DFT results

At the DFT-HSE06 level, Ba₂PBr in R3̄m shows a calculated direct gap Eg,dir of 1.870 eV.
According to DFT (LDA), Rh₇Ga in Fm3̄m has an electronic DOS in a window of about ±0.2 eV centered on the Fermi energy of 1.067 states/eV per atom.
At the PET-OMAD-S (machine-learned potential) level, Ti₂ZnSb₃ in P4̄m2 shows a heat of formation of -0.40 eV atom⁻¹.
According to DFT-r2SCAN, HfRuCuSi₂ in I4̄m2 (+0.75% isotropic strain within the (001) plane) (remark: without LO-TO splitting) has a top zone-centre optical mode of 534 cm^-1.